DFT results

crystal	symmetry	functional	computed least direct gap [eV]
HgNiO2	No. 166	r2SCAN+U	1.43
CuCr3V2S8	No. 8	r2SCAN	0.26